Relaxed structures from a DFT study of C on N's site next to P on Si's site in Si2N2O (Cmc21)

They can include metastable forms and reference structures, such as a clean host or a free molecule. Learned potentials proposed many of the starting structures, and made any amorphous part.

A periodic cell (CN63O32PSi63, charge +1, net moment 1 μB), relaxed in HSE06:
160
Lattice="-4.4433 -8.2584 -9.7141 4.4433 8.2584 -9.7141 13.33 2.7528 0" pbc="T T T"
N 1.955 -0.679 -17.753
N 6.384 2.07 -17.758
N 11.369 2.076 -17.764
O 8.879 1.151 -17.239
O 13.332 3.886 -17.25
Si 1.577 0.829 -16.996
Si 7.306 0.829 -17.002
Si 10.447 0.826 -16.997
Si 11.763 3.578 -16.996
N 2.495 -2.071 -15.324
N 1.948 0.683 -15.325
N 6.926 0.677 -15.33
N 10.831 0.68 -15.329
N 2.494 3.438 -15.323
N 6.394 3.431 -15.329
N 11.378 3.43 -15.331
O -0.003 -1.147 -14.822
O 8.875 -1.147 -14.796
O 4.44 1.61 -14.805
O 8.888 4.36 -14.814
Si 1.568 -0.825 -14.572
Si 7.302 -0.824 -14.574
Si 10.451 -0.825 -14.57
Si 2.868 1.927 -14.568
Si 6.012 1.927 -14.571
Si 11.757 1.923 -14.572
Si 7.316 4.673 -14.572
Si 10.46 4.676 -14.571
C 6.429 -3.472 -12.866
N 2.477 -3.433 -12.898
N 1.936 -0.678 -12.899
N 6.93 -0.673 -12.894
N 10.832 -0.677 -12.9
N 2.488 2.077 -12.897
N 6.394 2.075 -12.898
N 11.383 2.073 -12.901
N 6.937 4.826 -12.901
N 10.834 4.826 -12.901
N 15.292 7.589 -12.897
O -0.017 -4.397 -12.387
O 4.42 -1.602 -12.367
O 8.891 1.15 -12.384
O 4.444 3.902 -12.38
O 13.327 3.907 -12.379
O 8.886 6.657 -12.387
Si -1.594 -4.677 -12.139
Si 1.561 -4.684 -12.141
Si 2.842 -1.925 -12.14
Si 5.987 -1.857 -12.089
Si 1.567 0.831 -12.139
Si 7.322 0.842 -12.137
Si 10.463 0.831 -12.144
Si 2.876 3.577 -12.138
Si 6.017 3.582 -12.141
Si 11.757 3.582 -12.144
Si 7.32 6.325 -12.14
Si 10.46 6.333 -12.145
N 6.936 -4.851 -10.518
N -1.959 -4.826 -10.466
N 1.945 -4.829 -10.471
N 2.489 -2.08 -10.467
N 1.953 0.676 -10.47
N 6.943 0.688 -10.466
N 10.837 0.677 -10.473
N 2.494 3.429 -10.468
N 6.391 3.436 -10.469
N 11.377 3.429 -10.474
N 6.939 6.186 -10.469
N 10.833 6.185 -10.474
N 11.38 8.94 -10.474
N 15.279 8.928 -10.461
N 6.377 -2.04 -10.429
O -0.007 -6.657 -9.96
O 4.451 -3.913 -9.979
O 0.002 -1.147 -9.956
O 4.446 1.605 -9.956
O 8.885 4.359 -9.953
O 4.448 7.12 -9.96
O 13.327 7.113 -9.964
O 8.886 -1.148 -9.948
Si -1.574 -6.327 -9.707
Si 1.567 -6.337 -9.716
Si 2.868 -3.588 -9.718
Si 6.005 -3.556 -9.714
Si 1.573 -0.83 -9.713
Si 7.325 -0.804 -9.689
Si 10.459 -0.824 -9.707
Si 2.874 1.919 -9.713
Si 6.015 1.931 -9.71
Si 11.759 1.92 -9.723
Si 7.314 4.675 -9.709
Si 10.457 4.675 -9.722
Si 6.028 7.425 -9.705
Si 11.753 7.43 -9.722
Si 14.896 7.411 -9.704
Si 16.211 10.141 -9.696
N 6.411 -3.437 -8.057
N 11.382 2.065 -8.051
N -1.951 -6.182 -8.038
N 2.505 -3.442 -8.045
N 1.958 -0.686 -8.042
N 6.948 -0.67 -8.024
N 10.832 -0.676 -8.033
N 2.498 2.071 -8.041
N 6.389 2.077 -8.038
N 6.933 4.827 -8.039
N 10.84 4.824 -8.049
N 11.381 7.581 -8.05
N 15.273 7.577 -8.039
O 0 -4.353 -7.524
O 4.453 -1.621 -7.532
O 8.885 1.161 -7.504
O 4.436 3.906 -7.524
O 13.338 3.893 -7.541
O 8.888 6.646 -7.528
Si -1.572 -4.673 -7.281
Si 1.572 -4.679 -7.287
Si 2.879 -1.932 -7.29
Si 6.027 -1.924 -7.286
Si 1.58 0.822 -7.292
Si 7.311 0.841 -7.271
Si 10.456 0.834 -7.282
Si 2.867 3.579 -7.282
Si 6.007 3.584 -7.284
Si 11.768 3.574 -7.318
Si 7.316 6.331 -7.282
Si 10.463 6.336 -7.304
N 2.497 -2.076 -5.617
N 6.402 -2.078 -5.617
N 1.939 0.676 -5.614
N 6.922 0.683 -5.606
N 10.835 0.691 -5.598
N 2.479 3.431 -5.613
N 6.375 3.432 -5.611
N 11.388 3.418 -5.644
N 10.837 6.183 -5.628
O 0.003 -1.15 -5.054
O 8.887 -1.131 -5.091
O 4.422 1.608 -5.059
O 8.871 4.34 -5.092
Si 1.585 -0.834 -4.86
Si 7.31 -0.826 -4.857
Si 10.459 -0.828 -4.855
Si 2.847 1.926 -4.856
Si 11.767 1.929 -4.873
Si 7.293 4.676 -4.856
Si 10.447 4.661 -4.933
Si 6 1.925 -4.85
N 1.945 -0.684 -3.181
N 6.94 -0.68 -3.184
N 2.42 2.08 -3.188
N 6.396 2.074 -3.184
N 11.397 2.091 -3.143
O 8.89 1.162 -2.668
O 13.26 3.824 -2.624
Si 1.586 0.805 -2.414
Si 7.309 0.829 -2.431
Si 10.44 0.802 -2.405
P 11.759 3.507 -2.389
N 1.935 0.684 -0.749

A periodic cell (CN63O32PSi63), relaxed in HSE06:
160
Lattice="-4.4433 -8.2584 -9.7141 4.4433 8.2584 -9.7141 13.33 2.7528 0" pbc="T T T"
N 1.947 -0.673 -17.757
N 6.4 2.065 -17.758
N 11.376 2.068 -17.748
O 8.882 1.126 -17.231
O 13.323 3.899 -17.236
Si 1.565 0.834 -17
Si 7.309 0.815 -16.997
Si 10.458 0.822 -16.996
Si 11.747 3.582 -17.003
N 2.494 -2.059 -15.328
N 6.913 0.643 -15.331
N 1.941 0.684 -15.327
N 10.823 0.675 -15.321
N 2.494 3.435 -15.326
N 6.402 3.416 -15.33
N 11.368 3.432 -15.329
O 8.879 -1.166 -14.798
O -0.012 -1.146 -14.833
O 4.439 1.605 -14.808
O 8.879 4.375 -14.813
Si 1.555 -0.822 -14.573
Si 10.454 -0.834 -14.564
Si 2.867 1.924 -14.57
Si 6.014 1.911 -14.569
Si 11.747 1.924 -14.576
Si 7.304 4.675 -14.572
Si 10.454 4.682 -14.575
Si 7.311 -0.849 -14.545
C 6.316 -3.452 -12.945
N 2.558 -3.43 -12.905
N 1.905 -0.689 -12.898
N 6.919 -0.655 -12.895
N 10.847 -0.682 -12.895
N 2.491 2.063 -12.898
N 6.398 2.08 -12.901
N 11.383 2.072 -12.901
N 6.931 4.827 -12.9
N 10.83 4.826 -12.903
N 15.272 7.561 -12.895
O 0.028 -4.346 -12.387
O 8.892 1.145 -12.383
O 4.438 3.893 -12.386
O 13.321 3.916 -12.373
O 8.886 6.653 -12.385
O 4.409 -1.462 -12.328
Si 10.459 6.337 -12.15
Si -1.548 -4.674 -12.141
Si 1.605 -4.669 -12.149
Si 2.868 -1.9 -12.135
Si 5.973 -1.9 -12.141
Si 1.561 0.826 -12.141
Si 7.316 0.838 -12.14
Si 10.464 0.826 -12.142
Si 2.867 3.57 -12.142
Si 6.012 3.583 -12.144
Si 11.751 3.582 -12.147
Si 7.312 6.335 -12.148
N -1.935 -4.821 -10.47
N 1.966 -4.829 -10.475
N 6.949 -4.832 -10.457
N 2.469 -2.081 -10.47
N 6.382 -2.056 -10.464
N 1.948 0.675 -10.47
N 6.946 0.69 -10.467
N 10.836 0.68 -10.468
N 2.494 3.425 -10.469
N 6.385 3.437 -10.471
N 11.369 3.43 -10.475
N 6.935 6.19 -10.475
N 10.837 6.185 -10.478
N 11.387 8.934 -10.473
N 15.285 8.93 -10.463
O 8.878 4.363 -9.96
O 0.009 -6.648 -9.95
O 4.445 -3.89 -9.948
O -0.009 -1.135 -9.944
O 8.889 -1.145 -9.943
O 4.444 1.604 -9.939
O 4.446 7.105 -9.942
O 13.334 7.104 -9.944
Si -1.565 -6.332 -9.713
Si 1.583 -6.334 -9.718
Si 2.875 -3.58 -9.713
Si 6.023 -3.576 -9.728
Si 1.566 -0.829 -9.71
Si 7.312 -0.826 -9.715
Si 10.463 -0.83 -9.713
Si 2.869 1.919 -9.712
Si 6.018 1.927 -9.712
Si 11.749 1.927 -9.712
Si 7.305 4.683 -9.72
Si 10.45 4.677 -9.731
Si 6.015 7.435 -9.716
Si 11.761 7.425 -9.718
Si 14.909 7.425 -9.709
Si 16.202 10.182 -9.707
N 10.826 4.825 -8.059
N -1.953 -6.183 -8.043
N 2.49 -3.435 -8.042
N 6.389 -3.431 -8.046
N 1.94 -0.677 -8.038
N 6.932 -0.676 -8.041
N 10.846 -0.677 -8.041
N 2.484 2.074 -8.042
N 6.404 2.079 -8.041
N 11.375 2.08 -8.034
N 6.932 4.835 -8.046
N 11.377 7.566 -8.044
N 15.288 7.575 -8.038
O 0.004 -4.37 -7.52
O 4.434 -1.605 -7.51
O 8.89 1.142 -7.523
O 4.451 3.887 -7.496
O 13.317 3.904 -7.469
O 8.879 6.661 -7.522
Si -1.57 -4.679 -7.283
Si 1.578 -4.686 -7.286
Si 2.86 -1.927 -7.283
Si 6.011 -1.925 -7.29
Si 1.572 0.831 -7.276
Si 7.316 0.826 -7.288
Si 10.461 0.825 -7.282
Si 2.873 3.577 -7.279
Si 6.03 3.583 -7.282
Si 11.738 3.591 -7.292
Si 7.303 6.343 -7.29
Si 10.445 6.326 -7.309
N 2.463 -2.081 -5.616
N 6.394 -2.071 -5.617
N 1.982 0.683 -5.613
N 6.944 0.683 -5.615
N 10.839 0.688 -5.609
N 2.49 3.432 -5.609
N 6.448 3.439 -5.615
N 11.299 3.467 -5.61
N 10.833 6.134 -5.623
O 8.944 4.434 -5.241
O -0.015 -1.059 -5.138
O 8.889 -1.141 -5.104
O 4.466 1.644 -5.099
Si 1.57 -0.815 -4.86
Si 7.316 -0.828 -4.862
Si 10.46 -0.827 -4.854
Si 2.889 1.932 -4.852
Si 6.042 1.935 -4.856
Si 7.346 4.702 -4.87
Si 11.741 1.936 -4.839
P 10.463 4.696 -4.85
N 1.952 -0.68 -3.191
N 6.94 -0.678 -3.189
N 11.425 2.028 -3.168
N 2.517 2.072 -3.179
N 6.418 2.079 -3.187
O 8.901 1.139 -2.667
O 13.346 3.877 -2.65
Si 1.583 0.829 -2.426
Si 7.329 0.826 -2.429
Si 10.473 0.814 -2.421
Si 11.756 3.573 -2.43
N 1.965 0.679 -0.755

A periodic cell (CN63O32PSi63, charge -2), relaxed in HSE06:
160
Lattice="-4.4433 -8.2584 -9.7141 4.4433 8.2584 -9.7141 13.33 2.7528 0" pbc="T T T"
N 1.935 -0.684 -17.759
N 11.381 2.069 -17.772
N 6.406 2.1 -17.745
O 13.332 3.897 -17.252
O 8.897 1.151 -17.236
Si 1.57 0.827 -17.001
Si 7.325 0.848 -16.986
Si 10.476 0.816 -17.001
Si 11.759 3.564 -16.98
N 10.885 0.64 -15.372
N 2.496 -2.083 -15.334
N 1.972 0.676 -15.338
N 6.941 0.699 -15.314
N 2.474 3.437 -15.337
N 6.437 3.444 -15.317
N 11.398 3.417 -15.328
O 0.017 -1.149 -14.858
O 8.875 -1.136 -14.85
O 4.453 1.652 -14.83
O 8.943 4.376 -14.703
Si 1.567 -0.836 -14.582
Si 7.316 -0.815 -14.565
Si 10.455 -0.822 -14.573
Si 2.873 1.932 -14.585
Si 6.028 1.942 -14.562
Si 11.756 1.907 -14.501
Si 10.551 4.642 -14.476
Si 7.366 4.677 -14.544
N 11.332 1.973 -12.952
N 2.489 -3.433 -12.901
N 6.422 -3.442 -12.914
N 10.748 -0.754 -12.89
N 2.045 -0.695 -12.936
N 6.934 -0.681 -12.896
N 2.511 2.071 -12.909
N 6.37 2.068 -12.883
N 6.919 4.819 -12.888
N 10.981 4.933 -12.857
N 15.285 7.587 -12.916
O 13.374 3.636 -12.578
O -0.026 -4.356 -12.382
O 4.478 -1.651 -12.385
O 4.43 3.907 -12.356
O 8.862 6.648 -12.427
O 8.853 1.112 -12.329
Si -1.608 -4.681 -12.151
Si 1.615 0.783 -12.183
Si 10.472 0.854 -12.178
Si 1.547 -4.653 -12.14
Si 2.905 -1.938 -12.148
Si 6.048 -1.943 -12.146
Si 7.304 0.821 -12.123
Si 2.852 3.58 -12.148
Si 6.004 3.577 -12.129
Si 7.305 6.323 -12.139
Si 10.442 6.391 -12.129
P 12.356 4.581 -11.719
N -1.966 -4.835 -10.473
N 1.932 -4.79 -10.466
N 6.935 -4.835 -10.484
N 2.548 -2.059 -10.471
N 6.41 -2.09 -10.47
N 1.934 0.665 -10.492
N 6.889 0.662 -10.458
N 10.842 0.683 -10.486
N 2.449 3.427 -10.485
N 6.382 3.428 -10.459
C 11.622 3.621 -10.458
N 6.931 6.178 -10.468
N 15.286 8.933 -10.488
N 11.393 9.002 -10.458
N 10.686 6.314 -10.416
O 4.416 1.627 -9.952
O 4.443 7.114 -9.97
O 0.002 -6.633 -9.935
O 4.451 -3.918 -9.939
O 0.038 -1.29 -9.919
O 8.884 -1.138 -9.935
O 8.881 4.356 -9.92
O 13.289 7.18 -9.912
Si 11.803 1.987 -9.824
Si -1.578 -6.326 -9.714
Si 1.571 -6.297 -9.701
Si 2.881 -3.568 -9.711
Si 6.028 -3.591 -9.708
Si 1.567 -0.85 -9.719
Si 7.313 -0.834 -9.703
Si 10.468 -0.795 -9.736
Si 2.834 1.922 -9.726
Si 5.994 1.92 -9.706
Si 7.321 4.669 -9.708
Si 10.471 4.712 -9.699
Si 6.016 7.425 -9.715
Si 14.872 7.433 -9.724
Si 11.71 7.477 -9.698
Si 16.198 10.177 -9.72
N 10.841 -0.68 -8.053
N 2.475 2.071 -8.052
N 11.38 2.082 -8.091
N 15.281 7.571 -8.067
N -1.948 -6.186 -8.041
N 2.496 -3.418 -8.04
N 6.406 -3.443 -8.041
N 1.969 -0.673 -8.045
N 6.932 -0.69 -8.031
N 6.384 2.066 -8.037
N 6.922 4.827 -8.04
N 10.771 4.863 -7.986
N 11.354 7.614 -8.018
O 0.005 -4.36 -7.489
O 4.459 -1.621 -7.509
O 8.885 1.136 -7.524
O 4.434 3.883 -7.519
O 13.326 3.912 -7.493
O 8.861 6.704 -7.507
Si -1.579 -4.67 -7.293
Si 1.585 -4.659 -7.268
Si 2.882 -1.916 -7.278
Si 6.033 -1.947 -7.259
Si 1.561 0.826 -7.286
Si 7.315 0.821 -7.282
Si 10.479 0.848 -7.328
Si 2.853 3.577 -7.289
Si 6.009 3.578 -7.284
Si 11.736 3.592 -7.345
Si 7.302 6.335 -7.286
Si 10.431 6.365 -7.263
N 2.514 -2.08 -5.604
N 6.416 -2.091 -5.597
N 1.963 0.664 -5.616
N 6.932 0.683 -5.612
N 10.842 0.687 -5.64
N 2.472 3.411 -5.622
N 6.396 3.433 -5.616
N 11.379 3.438 -5.642
N 10.81 6.214 -5.591
O 0.005 -1.148 -5.11
O 8.877 -1.121 -5.067
O 4.447 1.613 -5.099
O 8.89 4.354 -5.078
Si 1.578 -0.839 -4.859
Si 10.454 -0.811 -4.872
Si 2.869 1.919 -4.86
Si 6.018 1.93 -4.853
Si 11.758 1.936 -4.889
Si 7.315 4.678 -4.858
Si 10.47 4.68 -4.874
Si 7.296 -0.825 -4.836
N 1.932 -0.697 -3.182
N 6.895 -0.603 -3.177
N 2.516 2.041 -3.183
N 6.392 2.108 -3.183
N 11.391 2.071 -3.206
O 8.893 1.171 -2.669
O 13.341 3.893 -2.658
Si 1.584 0.816 -2.429
Si 10.465 0.833 -2.443
Si 7.314 0.873 -2.418
Si 11.768 3.571 -2.439
N 1.963 0.671 -0.757

A periodic cell (CN63O32PSi63, charge +1, net moment 1 μB), relaxed in DD-r2SCAN (31.1% exact exchange):
160
Lattice="-4.4162 -8.2106 -9.6588 4.4162 8.2106 -9.6588 13.2486 2.7369 0" pbc="T T T"
N 1.939 -0.677 -17.651
N 6.341 2.057 -17.656
N 11.306 2.062 -17.661
O 13.252 3.866 -17.155
O 8.826 1.147 -17.145
Si 1.568 0.825 -16.9
Si 7.263 0.826 -16.906
Si 10.383 0.822 -16.9
Si 11.693 3.558 -16.899
N 2.486 -2.057 -15.236
N 1.931 0.681 -15.237
N 6.89 0.676 -15.241
N 10.76 0.679 -15.24
N 2.485 3.42 -15.235
N 6.351 3.414 -15.241
N 11.315 3.413 -15.242
O -0.002 -1.143 -14.742
O 8.823 -1.143 -14.715
O 4.414 1.599 -14.724
O 8.835 4.333 -14.734
Si 1.558 -0.821 -14.49
Si 7.26 -0.82 -14.491
Si 10.388 -0.821 -14.487
Si 2.853 1.915 -14.485
Si 5.976 1.916 -14.488
Si 11.687 1.911 -14.489
Si 7.274 4.645 -14.49
Si 10.396 4.648 -14.488
C 6.382 -3.456 -12.791
N 2.47 -3.415 -12.823
N 1.919 -0.676 -12.824
N 6.894 -0.671 -12.819
N 10.762 -0.674 -12.825
N 2.48 2.063 -12.822
N 6.351 2.061 -12.824
N 11.321 2.06 -12.826
N 6.901 4.796 -12.826
N 10.764 4.796 -12.826
N 15.194 7.543 -12.822
O -0.016 -4.37 -12.321
O 4.394 -1.587 -12.298
O 8.837 1.146 -12.317
O 4.418 3.882 -12.313
O 13.247 3.888 -12.312
O 8.833 6.621 -12.32
Si 1.552 -4.656 -12.072
Si -1.582 -4.649 -12.07
Si 2.827 -1.912 -12.071
Si 1.558 0.827 -12.07
Si 7.279 0.839 -12.069
Si 10.399 0.828 -12.075
Si 2.861 3.556 -12.069
Si 5.981 3.562 -12.072
Si 11.687 3.563 -12.075
Si 7.277 6.29 -12.071
Si 10.396 6.298 -12.076
Si 5.95 -1.842 -12.019
N 6.9 -4.822 -10.457
N -1.94 -4.796 -10.405
N 1.929 -4.799 -10.41
N 2.48 -2.066 -10.406
N 6.334 -2.026 -10.368
N 1.937 0.674 -10.408
N 6.907 0.686 -10.405
N 10.766 0.675 -10.412
N 2.485 3.412 -10.406
N 6.348 3.419 -10.408
N 11.314 3.412 -10.412
N 6.903 6.153 -10.408
N 10.763 6.151 -10.413
N 11.317 8.891 -10.413
N 15.182 8.878 -10.4
O -0.006 -6.621 -9.908
O 4.425 -3.892 -9.926
O 0.003 -1.142 -9.903
O 8.833 -1.144 -9.895
O 4.42 1.593 -9.903
O 8.831 4.332 -9.899
O 4.422 7.076 -9.908
O 13.246 7.07 -9.912
Si -1.562 -6.291 -9.652
Si 1.557 -6.301 -9.661
Si 2.853 -3.568 -9.663
Si 5.969 -3.537 -9.658
Si 1.563 -0.826 -9.657
Si 10.396 -0.82 -9.652
Si 2.859 1.907 -9.658
Si 5.979 1.919 -9.655
Si 11.688 1.909 -9.668
Si 7.271 4.648 -9.654
Si 10.394 4.647 -9.667
Si 11.683 7.387 -9.666
Si 7.283 -0.801 -9.634
Si 5.991 7.382 -9.65
Si 14.805 7.367 -9.649
Si 16.115 10.081 -9.64
N -1.932 -6.148 -7.991
N 2.496 -3.424 -7.997
N 6.368 -3.419 -8.01
N 1.942 -0.684 -7.995
N 6.912 -0.668 -7.977
N 10.762 -0.674 -7.986
N 2.489 2.057 -7.993
N 6.346 2.063 -7.991
N 11.319 2.051 -8.003
N 6.897 4.797 -7.992
N 10.769 4.794 -8.002
N 11.319 7.535 -8.003
N 15.175 7.531 -7.991
O 0.001 -4.325 -7.485
O 4.428 -1.609 -7.493
O 8.832 1.157 -7.465
O 4.41 3.886 -7.486
O 13.258 3.873 -7.502
O 8.835 6.611 -7.489
Si 1.57 0.818 -7.251
Si 11.698 3.554 -7.276
Si 10.399 6.301 -7.263
Si 1.563 -4.651 -7.246
Si -1.56 -4.645 -7.24
Si 2.864 -1.92 -7.249
Si 5.99 -1.912 -7.245
Si 7.268 0.837 -7.23
Si 10.393 0.83 -7.24
Si 2.851 3.559 -7.241
Si 5.971 3.564 -7.243
Si 7.274 6.296 -7.241
N 2.488 -2.062 -5.583
N 6.359 -2.064 -5.584
N 1.922 0.674 -5.581
N 6.885 0.681 -5.572
N 10.764 0.689 -5.564
N 2.47 3.414 -5.58
N 6.331 3.415 -5.577
N 11.325 3.4 -5.61
N 10.767 6.149 -5.595
O 8.834 -1.126 -5.066
O 8.817 4.312 -5.071
O 0.004 -1.147 -5.029
O 4.396 1.595 -5.032
Si 10.382 4.633 -4.908
Si 1.576 -0.83 -4.833
Si 7.268 -0.821 -4.83
Si 10.396 -0.824 -4.827
Si 2.831 1.915 -4.828
Si 5.963 1.913 -4.822
Si 11.697 1.917 -4.845
Si 7.25 4.648 -4.83
N 1.929 -0.681 -3.161
N 6.905 -0.678 -3.164
N 2.41 2.066 -3.168
N 6.353 2.06 -3.165
N 11.335 2.076 -3.123
O 8.838 1.157 -2.656
O 13.179 3.804 -2.611
Si 1.574 0.802 -2.4
Si 7.267 0.826 -2.417
Si 10.377 0.797 -2.391
P 11.689 3.485 -2.375
N 1.918 0.683 -0.744

A periodic cell (CN63O32PSi63), relaxed in DD-r2SCAN (31.1% exact exchange):
160
Lattice="-4.4162 -8.2106 -9.6588 4.4162 8.2106 -9.6588 13.2486 2.7369 0" pbc="T T T"
N 1.931 -0.67 -17.655
N 6.356 2.051 -17.656
N 11.311 2.054 -17.646
O 8.828 1.121 -17.136
O 13.241 3.878 -17.141
Si 1.555 0.829 -16.904
Si 7.265 0.81 -16.901
Si 10.394 0.818 -16.899
Si 11.676 3.562 -16.906
N 2.483 -2.045 -15.24
N 6.876 0.641 -15.243
N 1.925 0.681 -15.239
N 10.751 0.673 -15.232
N 2.485 3.416 -15.237
N 6.358 3.397 -15.241
N 11.303 3.415 -15.24
O -0.013 -1.142 -14.753
O 8.826 -1.161 -14.717
O 4.412 1.593 -14.727
O 8.825 4.348 -14.733
Si 1.544 -0.819 -14.49
Si 7.268 -0.844 -14.463
Si 10.39 -0.83 -14.481
Si 2.85 1.911 -14.487
Si 5.977 1.899 -14.486
Si 11.675 1.913 -14.493
Si 7.26 4.647 -14.489
Si 10.389 4.654 -14.492
C 6.266 -3.437 -12.869
N 2.548 -3.411 -12.831
N 1.887 -0.687 -12.823
N 6.882 -0.654 -12.82
N 10.777 -0.68 -12.821
N 2.481 2.048 -12.823
N 6.354 2.066 -12.826
N 11.319 2.058 -12.826
N 6.894 4.797 -12.825
N 10.758 4.796 -12.827
N 15.174 7.515 -12.82
O 0.029 -4.319 -12.32
O 4.381 -1.448 -12.26
O 8.838 1.14 -12.317
O 4.412 3.872 -12.319
O 13.24 3.896 -12.306
O 8.831 6.617 -12.318
Si -1.537 -4.646 -12.072
Si 1.595 -4.641 -12.08
Si 2.851 -1.887 -12.066
Si 5.934 -1.887 -12.072
Si 1.55 0.822 -12.072
Si 7.272 0.833 -12.072
Si 10.399 0.822 -12.073
Si 2.851 3.549 -12.072
Si 5.975 3.562 -12.075
Si 11.68 3.562 -12.078
Si 7.268 6.299 -12.079
Si 10.394 6.301 -12.081
N -1.917 -4.791 -10.409
N 1.949 -4.799 -10.414
N 6.912 -4.802 -10.395
N 2.459 -2.067 -10.409
N 6.338 -2.043 -10.402
N 1.931 0.673 -10.409
N 6.909 0.688 -10.406
N 10.765 0.678 -10.407
N 2.485 3.407 -10.408
N 6.341 3.419 -10.41
N 11.305 3.412 -10.414
N 6.898 6.156 -10.414
N 10.765 6.152 -10.417
N 11.324 8.884 -10.411
N 15.187 8.88 -10.401
O 0.009 -6.612 -9.897
O 4.418 -3.869 -9.893
O -0.009 -1.131 -9.891
O 8.835 -1.141 -9.89
O 4.417 1.592 -9.886
O 8.823 4.336 -9.907
O 4.419 7.062 -9.888
O 13.253 7.06 -9.891
Si -1.554 -6.296 -9.658
Si 1.573 -6.299 -9.663
Si 2.858 -3.56 -9.657
Si 5.986 -3.556 -9.672
Si 1.555 -0.825 -9.655
Si 7.268 -0.822 -9.66
Si 10.398 -0.826 -9.658
Si 2.853 1.907 -9.657
Si 5.981 1.915 -9.657
Si 11.678 1.916 -9.657
Si 10.386 4.65 -9.676
Si 7.261 4.655 -9.665
Si 5.978 7.391 -9.661
Si 11.691 7.381 -9.663
Si 14.817 7.381 -9.654
Si 16.104 10.122 -9.652
N -1.936 -6.15 -7.995
N 2.479 -3.417 -7.994
N 6.345 -3.412 -7.998
N 1.922 -0.675 -7.991
N 6.895 -0.674 -7.994
N 10.776 -0.675 -7.993
N 2.474 2.06 -7.995
N 6.36 2.065 -7.994
N 11.311 2.066 -7.987
N 6.896 4.805 -7.999
N 10.755 4.795 -8.012
N 11.313 7.52 -7.997
N 15.19 7.529 -7.991
O 0.005 -4.343 -7.481
O 4.406 -1.594 -7.47
O 8.836 1.138 -7.483
O 4.425 3.867 -7.457
O 8.826 6.624 -7.481
O 13.236 3.884 -7.428
Si 11.667 3.571 -7.251
Si 10.381 6.289 -7.268
Si -1.559 -4.652 -7.242
Si 1.568 -4.659 -7.245
Si 2.843 -1.915 -7.242
Si 5.973 -1.913 -7.249
Si 1.562 0.827 -7.234
Si 7.273 0.823 -7.246
Si 10.397 0.821 -7.241
Si 2.857 3.557 -7.238
Si 5.993 3.563 -7.241
Si 7.26 6.307 -7.249
N 2.452 -2.067 -5.582
N 6.35 -2.057 -5.583
N 1.966 0.681 -5.58
N 6.907 0.68 -5.581
N 10.769 0.685 -5.575
N 2.48 3.415 -5.576
N 6.405 3.421 -5.581
N 11.232 3.448 -5.577
N 10.764 6.1 -5.59
O 8.889 4.409 -5.216
O -0.015 -1.052 -5.114
O 8.835 -1.137 -5.078
O 4.44 1.634 -5.074
Si 1.559 -0.81 -4.833
Si 7.272 -0.824 -4.834
Si 10.396 -0.824 -4.826
Si 2.873 1.92 -4.825
Si 6.006 1.924 -4.829
Si 11.671 1.924 -4.812
Si 7.303 4.675 -4.842
P 10.397 4.668 -4.823
N 1.934 -0.679 -3.172
N 6.903 -0.676 -3.169
N 2.507 2.059 -3.159
N 6.375 2.065 -3.167
N 11.362 2.014 -3.149
O 8.848 1.134 -2.655
O 13.264 3.858 -2.639
Si 1.573 0.825 -2.413
Si 7.285 0.822 -2.416
Si 10.41 0.81 -2.408
Si 11.685 3.553 -2.416
N 1.948 0.677 -0.75
